When CoPd (space group No. 74) is calculated with PET-OMat-S (machine-learned potential), the configurational energy (R3̄m ordering taken as zero) is -12.89 meV/atom.